| Formula | System | Method | Remark | Result |
|---|---|---|---|---|
| the reaction SiHBr2* → SiBr2* + H* on Si-terminated tetragonal WSi2(112) | - | RPBE//rev-vdW-DF2 | - | activation barrier from the adsorbed reactant 0.56 eV |
| elementary step CNH* → NH* + C* on the Si-terminated (111) surface of C54-TiSi$_{2}$ | - | RPBE//rev-vdW-DF2 | the surface itself rearranges | activation barrier from the adsorbed reactant 0.57 eV |
| reaction Ru(C6H6)(chd)* → Ru(cyclo[CH2CHCHCHCHCH])(C6H6)* + H* on Ru(0001) | chd: 1,3-cyclohexadiene | RPBE//rev-vdW-DF2 | the reactant is unbound in this method, so this means little | activation barrier from the adsorbed reactant 0.96 eV |
| loss of one H atom from adsorbed C$_{2}$H$_{2}$ to the surface, forming CHC* and H*, on Si-terminated Mo$_{5}$Si$_{3}$(110) | - | RPBE//rev-vdW-DF2 | - | activation barrier from the adsorbed reactant 1.71 eV; energy of the transition state relative to the gas-phase reactant -0.36 eV |
| the reaction Rh(CH2CHCH2)* → Rh* + CH2CHCH2* on Rh(111) | - | r2SCAN+rVV10//rev-vdW-DF2 | the same calculation in rev-vdW-DF2 missed its lab check; the slab's lower magnetic state isn't used | activation barrier from the adsorbed reactant 0.34 eV |
| the reaction MoH2(EtCp)* → MoH(EtCp)* + H* on Mo(110) | - | r2SCAN+rVV10//rev-vdW-DF2 | the same calculation in rev-vdW-DF2 missed its lab check | activation barrier from the adsorbed reactant 0.33 eV |
| loss of one Br atom from adsorbed SiBrI$_{3}$ to the surface, forming SiI$_{3}$* and Br*, on Si-terminated TaSi$_{2}$(10$\bar{1}$2) | - | optB88-vdW//rev-vdW-DF2 | the same calculation in rev-vdW-DF2 missed its lab check; further bonds break past the saddle | activation barrier from the adsorbed reactant 0.10 eV; energy of the transition state relative to the gas-phase reactant -0.72 eV |
| bond scission of adsorbed BH$_{2}$Cl that gives BHCl* and H* on copper (111) | - | r2SCAN+rVV10//rev-vdW-DF2 | the same calculation in rev-vdW-DF2 missed its lab check | activation barrier from the adsorbed reactant 0.60 eV; energy of the transition state relative to the gas-phase reactant -0.79 eV |
| elementary step CH$_{2}$C(CH)O* + * → CH$_{2}$CO* + CH* on Ir(111) | - | optB88-vdW//rev-vdW-DF2 | the same calculation in rev-vdW-DF2 missed its lab check | activation barrier from the adsorbed reactant 0.47 eV |
| SiI$_{2}$CH$_{2}$CHCH$_{2}$* dissociation to SiICH$_{2}$CHCH$_{2}$* and I* on NiSi(010) with mixed Ni/Si termination (indexed with b < a < c) | - | RPBE//rev-vdW-DF2 | - | activation barrier from the adsorbed reactant 0.32 eV |
| CH$_{3}$C(CH)CH(ads) → CH$_{3}$C(C)CH(ads) + H(ads) on Al$_{3}$Sc(111) with mixed Al/Sc termination | - | RPBE//rev-vdW-DF2 | - | activation barrier from the adsorbed reactant 1.54 eV |
| loss of one I atom from adsorbed MoOI to the surface, forming MoO* and I*, on Si-terminated MoSi$_{2}$(112) in the tetragonal phase | - | optB88-vdW//rev-vdW-DF2 | the same calculation in rev-vdW-DF2 missed its lab check | activation barrier from the adsorbed reactant 0.48 eV |
| surface reaction Ta(NH$_{2}$)I(a) → Ta(NH$_{2}$)(a) + I(a) on the N termination of ε-TaN(10$\bar{1}$1) | - | RPBE//rev-vdW-DF2 | - | activation barrier from the adsorbed reactant 0.39 eV |
| SiI$_{2}$N(C(CH$_{3}$)(NCH$_{3}$))(CH$_{3}$)* → Me-amd* + SiI$_{2}$* on the Co/Si-terminated CoSi(100) surface | Me-amd: N,N'-dimethylacetamidinate | rev-vdW-DF2 | this method missed its lab check; further bonds break past the saddle | activation barrier from the adsorbed reactant 0.13 eV |
| the reaction Al(dmap)(CH3)* → Al(dmap)* + CH3* on Ni(111) | dmap: 1-dimethylamino-2-propoxide | rev-vdW-DF2 | this method missed its lab check | activation barrier from the adsorbed reactant 0.35 eV |
| elementary step CH$_{2}$CNH* → CH$_{2}$CN* + H* on the Ni-terminated (100) surface of δ-Ni$_{2}$Si (axes b < a < c) | - | rev-vdW-DF2 | this method missed its lab check | activation barrier from the adsorbed reactant 1.16 eV; energy of the transition state relative to the gas-phase reactant -0.89 eV |